| compound | space group | method | mean electron effective mass [electron masses] |
|---|---|---|---|
| KBePaS₄ | P2₁/m, #11 | DFT-r2SCAN | 9.40 |
| AgAlP₂S₆ | C2, #5 | r²SCAN+rVV10 | 0.45 |
| CuHgF3 | P-1 | DFT-r2SCAN | 6.90 |
| Y2Cl3 | C2/m | r²SCAN+rVV10 | 1.60 |
| LiGdCu₂F₈ | I222, #23 | DFT-r2SCAN | 7.50 |
| BaRh₄Se₈ | C2/m, #12 | DFT-r2SCAN | 0.64 |
| RbPSe₃ | P3₁21, #152 | r²SCAN+rVV10 | 0.52 |
| CoFeSbO6 | P-31c | r²SCAN+U | 1.20 |
| BaPr₂PdO₅ | P4/mbm, #127 | DFT-r2SCAN | 3.30 |
| SrNb₂O₆ | Pbam, #55 | DFT-r2SCAN | 0.82 |
| CaMnGe₂O₇ | C2, #5 | r²SCAN+U | 1.40 |
| BaSr₂OsO₆(O₂) | P2/m, #10 | DFT-r2SCAN | 1.30 |